Calculated properties

r2SCAN with HSE06 band edges predicts that Sc5Si3 on Si(110), with segregated Cl (remark: this method failed its lab check) has an electron barrier of 0.31 eV and a hole barrier of 0.81 eV.

r2SCAN+rVV10 with HSE06 band edges gives P63/mmc Ti(10-10) on P42/mnm MgF2(100) (remark: this method failed a lab check: a barrier's change between two metals on one substrate) an electron barrier of 2.39 eV and a hole barrier of 7.24 eV.

r2SCAN+rVV10 with HSE06 band edges gives monolayer h-BN on Mo(111) an electron barrier of 1.918 eV and a hole barrier of 3.703 eV.

r2SCAN with hybrid band edges gives an amorphous B$_2$Ca$_2$O$_5$/WSe$_2$ monolayer stack (remark: a learned potential made the glass; this method failed its lab check) an electron barrier of 2.714 eV and a hole barrier of 2.768 eV.

r2SCAN+rVV10 with HSE06 band edges gives the PdCoO$_2$ (0001) [R$\bar{3}$m]/Ge$_2$Sb$_2$Te$_5$ (0001) [P$\bar{3}$m1] interface (remark: this method failed a lab check: a barrier's change between two metals on one substrate) an electron barrier of 0.03 eV and a hole barrier of 0.30 eV.

r2SCAN+rVV10 with HSE06 band edges gives the BaPd (010) [Cmcm]/NbO$_2$ (101) [I4$_1$/a] interface (remark: this method failed a lab check: a barrier's change between two metals on one substrate) an electron barrier of 0.39 eV and a hole barrier of 1.13 eV.

r2SCAN with HSE06 band edges predicts that a Sm contact on BP (110) (remark: this method failed a lab check: a barrier's change between two contacts on one III–V crystal; this method failed a lab check: a barrier's change between two nitrides or other such compounds on Si or Ge; 4f levels left out) has an electron barrier of 1.40 eV and a hole barrier of 0.54 eV.

r2SCAN with HSE06 band edges predicts that a PtAl$_2$ contact on O-terminated diamond (001) (remark: this method failed its lab check) has an electron barrier of 2.75 eV and a hole barrier of 2.55 eV.